DFT results

At the HISS level, an O vacancy with added 2 H near the interface of amorphous Al2O3 on bixbyite In2O3(001) (0.0 Å into the bixbyite In2O3 from interface 1) (remark: one site in one model; one charge is only metastable; the same calculation in HSE06 missed its lab check) shows a +2/0 transition level above the VBM of bixbyite In2O3 of 3.65 eV.